1. clean Si(001)-2x1, As top layer, reaction Ga (adatom) + As (top layer) → Ga (top layer) + As (adatom) (incorporation of an adatom), surface cell area 2.36 nm²: rev-vdW-DF2//r2SCAN+rVV10 (remark: not checked against measurements) incorporation energy (negative if favourable) 0.35 eV
2. clean GaAs(110), reaction Sb (adatom) + As (top layer) → Sb (top layer) + As (adatom) (incorporation of an adatom), 1.35 nm² cell: rev-vdW-DF2//r2SCAN+rVV10 (remark: not checked against measurements) incorporation energy (negative if favourable) 0.46 eV